First-principles data

* CHCHCCH(a) → C2H2(a) + CHC(a) on the iridium (100) surface: harmonic transition-state theory on RPBE//rev-vdW-DF2 log10(k1/s⁻¹), forward step, T = 200 °C 1.0, log10(k1/s⁻¹), forward step, T = 300 °C 3.2, log10(k1/s⁻¹), forward step, T = 400 °C 4.7, log10 of the reverse rate coefficient in s⁻¹ per surface site at 300 °C, for unit coverages of the reacting species -0.5
* amorphous In-Ga mixed oxide with a molar In-to-Ga ratio of 2:1, O atom (of a hydroxyl; neighbours Ga at 1.91 Å (which has 5 O), In at 2.32 Å (6 O); H at 0.973 Å; 0.97 Å from the defect) at interstitial H (charge +1; as a hydroxyl; nearest metals Ga at 2.4 Å, In at 2.7 Å, Ga at 2.8 Å, Ga at 3.0 Å and In at 3.2 Å), 1 eV broadening, energy scale calibrated to ZnO's measured peak: LAK with a full core hole on r2SCAN geometries (remark: not checked against measurements; a learned potential made the glass) maximum cross-section σ_max of the 1st of 2 O K-edge absorption peaks 1.79 Mb, O K-edge absorption cross section at the 2nd of 2 peaks 0.80 Mb
* Cl:Si0.5Ge0.5(100)-2×1 with one terminal Cl on each of the two atoms of every dimer, recoil ejection of SiCl from the surface, kick 25° from the outward normal at a random open azimuth to the group SiCl as a whole, which has 3 Si-Ge bonds to the surface and whose Si lies 2.03 Å below the highest atom, 1.22 nm² cell at 0 K, one trajectory after a recoil of 7.851 eV: r2SCAN molecular dynamics restoring force on SiCl at 135.42 fs 0.50 eV/Å, restoring force on SiCl at 165.8 fs 0.37 eV/Å, restoring force on SiCl at 200.35 fs 0.19 eV/Å, restoring force on SiCl at 235.75 fs 0.11 eV/Å
* IrF6_ad on the mixed Al–Ir termination of IrAl(110) already covered by Ir adatoms at an areal density of 15.6 nm⁻², 1.02 nm² cell: r2SCAN+rVV10//rev-vdW-DF2 (remark: the same calculation in rev-vdW-DF2 missed its lab check on clean surfaces; the surface itself rearranges; an adsorbed state may be short-lived; it may split as it lands) adsorption energy penalty vs. the clean surface (positive = weaker binding) 1.74 eV
* amorphous Ga-Zn mixed oxide with a molar Ga-to-Zn ratio of 5:1, Ga atom (with a share of the trapped electrons; neighbours O at 1.90, 1.93 and 1.94 Å; nearest metal Ga at 2.63 Å; 1.68 Å from the defect) at an O vacancy (charge 0; the missing O was bonded to 3 Ga; nearest metals Ga at 1.6 Å, Ga at 1.7 Å, Ga at 2.3 Å, Ga at 3.2 Å and Ga at 3.3 Å): r2SCAN (remark: not checked against measurements; a learned potential made the glass; includes a lasting rearrangement of the glass; with the core hole its sign may differ) initial-state Ga 1s core-level binding energy shift relative to the Ga average in the defect-free film 0.18 eV, initial-state ΔBE(Ga 1s) vs. the same atom without the defect -0.03 eV
* the gas-phase silylation RhCl(PF3)2 + SiHCl3 → Rh(SiCl3)(PF3)2 + HCl: ωB97M-V//ωB97X-D3(BJ) Eckart tunnelling factor κ at 100 °C for the highest TS 1, Eckart tunnelling factor κ at 200 °C for the highest TS 1, Eckart tunnelling factor κ at 300 °C for the highest TS 1, Eckart tunnelling factor κ at 400 °C for the highest TS 1
* subsurface C interstitial in TiSi(210) (Si/Ti termination), axes b < c < a, 1.0 C atoms/nm², most stable site 2.15 to 4.3 Å deep: rev-vdW-DF2 (remark: this method missed its lab check on pure metals) absorption energy (μ_C = E(CH4) − 2 E(H2), gas-phase references, exothermic negative) 2.22 eV, relative energy vs. surface C 0.09 eV
* wurtzite GaN in P63mc, Be on Ga's site next to In on Ga's site, charge 0, spin 1/2, about C1 symmetry, nucleus: Ga with 4 N at 1.91 to 1.94 Å, 1.94 Å from the atom with the most spin: DD-PBE0 on HSE06 geometries (remark: the isotropic part lacks core polarization) A_iso(⁶⁹Ga) -91.2 MHz, Ga-69 dipolar hyperfine constant A_dip (A∥ = A_iso + 2A_dip) -0.87 MHz
* amorphous In-Ga-Zn oxide (In:Ga:Zn = 2:3:1), O atom (neighbours Ga at 1.79 Å (which has 4 O), In at 2.08 Å (5 O), In at 2.11 Å (6 O)), defect-free, quenched sample 8, 1 eV broadening, energy scale calibrated to ZnO's measured peak: LAK with a full core hole on r2SCAN geometries (remark: such values missed their lab check; a learned potential made the glass) E_onset (O K-edge, σ = 0.25 Mb) 532.00 eV, centroid energy of the O K-edge absorption spectrum between 528 and 548 eV 538.43 eV, energy position of peak 1 of 3 in the O K-edge X-ray absorption near-edge structure 534.1 eV, O K-edge XAS peak position (peak 2 of 3) 537.6 eV, O K-edge absorption peak energy (3rd of 3 peaks) 541.6 eV
* clean Si(001)-2×1 with +3.0% in-plane biaxial strain, reaction S (adatom) + Si (top layer) → S (top layer) + Si (adatom) (incorporation of an adatom), 2.51 nm² cell: RPBE//r2SCAN+rVV10 (remark: not checked against measurements; a bare dimer is flat rather than buckled in some state; on this stretched face a flat dimer may be lower) ΔE of incorporation (negative = energetically favorable) 0.87 eV
* reaction of W(NH2)2Cl4 with NH3 to form W(NH2)3Cl3 and HCl in the gas phase: ωB97M-V//ωB97X-D3(BJ) Eckart tunnelling factor κ at 100 °C for the highest TS 1.3, Eckart tunnelling factor κ at 200 °C for the highest TS 1.2, Eckart tunnelling factor κ at 300 °C for the highest TS 1.1, Eckart tunnelling factor κ at 400 °C for the highest TS 1.1
* AlN(10-10), with one F on each top Al and one H on each top N, surface F atom (bonded to Al, and to Mo of the adsorbate; level with the adsorbate-free surface's top heavy atom; one of 2 alike) beside intact adsorbed MoO2Cl2, coverage 1.08 per nm²: r2SCAN on r2SCAN+rVV10 geometries ground-state Bader charge of F -0.86 e, q_Bader(F) with the core hole (hole charge included) -0.05 e